Computed values

[r²SCAN+SOC] Hf2TaNb3N6 (P3m1), neutral Hf vacancy (site 1 of 2), 48-atom cell, from the pure elements (remark: doubtful: it includes the strain energy of another functional's geometry): defect formation energy = 2.43 eV
[r²SCAN+D3(BJ)] Hf₃TiS₃Se₅ (Pm, monoclinic), atomically thin sheet, 2-layer-thick film: direction-averaged hole mass m_h (harmonic mean) = 0.189 m_e
[DFT-PBEsol] Mg2Si3O8 (C2/m), (110) surface, 14.2 Å film: surface energy γ = 1.40 J m⁻²
[DFT-r2SCAN] In₄P₃Sb (112̄0) surface (R3m, rhombohedral), 8.5 Å thick: surface energy γ = 0.54 J m⁻²
[CHGNet 0.3.0 (machine-learned potential)] TiVO4 (Imm2), (010) surface, 5.6 Å film: surface energy γ = 0.41 J m⁻²
[DFT-PBEsol] quaternary Heusler CrFeCoGa (F-43m), Ni substituting for Cr, 1 in 8: DOS within ~0.4 eV of E_F = 1.048 states/eV per atom, spin polarization near the Fermi level = 60.15 %, total magnetic moment per cell = 16 μ_B, maximum site-projected spin moment = 1.391 μ_B
[BEEF-vdW] Mg₅Pd₄Sn (110) surface (P4/mmm, tetragonal), 8.8 Å thick (remark: doubtful: it includes the strain energy of another functional's geometry): surface energy γ = 0.95 J m⁻²
[r²SCAN+rVV10] ilmenite-type LN (R3̄, rhombohedral), mercury on the lithium site, sublattice concentration 1/8: calculated widest DOS gap near the Fermi level E_F = 3.187 eV, calculated energy gap between occupied and unoccupied states = 0.239 eV [measured: undoped LiNbO3 (trigonal, R3c): band gap 4.0 eV]